ScNi [Pm-3m, #221]; r²SCAN+rVV10; density of electronic states g(E) within roughly 0.2 eV on either side of the Fermi level: 0.614 states/eV per atom; average band velocity magnitude at E_F: 6.556 10⁵ m/s; direction-averaged Drude plasma frequency: 6.626 eV; directionally averaged resistivity–mean free path product: 7.135 10⁻¹⁶ Ω m²
Zr4P3N [Pm-3m, #221]; PET-OMAD-S (machine-learned potential) (remark: doubtful: the cell and its end members may not have kept one structure); ZrP–ZrN mixing energy (Fm-3m endmembers as reference): 230.2 meV/atom
CdAg2VS4 [I-4, #82]; r²SCAN; heat of formation: -0.62 eV per atom
Sc3Pt2 [P-3m1]; HSE; volume: 20.3 Å^3/atom
MgBe4SSe4 [I-4m2]; r²SCAN; theoretical band-gap energy: 3.07 eV
NaScAg2Cl6 [R3, #146]; HSE06+BSE; E_b (lowest direct exciton): 1.132 eV; energy of the first bright exciton: 3.282 eV; 589 nm refractive index with excitonic contributions included: 1.940
CsCdP [P4/nmm, #129]; TM; theoretical minimum vertical band gap: 0.544 eV
YCuP [P-62m, #189], at the lattice parameters of YRuP; HSE; density of electronic states g(E) within roughly 0.2 eV on either side of the Fermi level: 0.701 states/eV per atom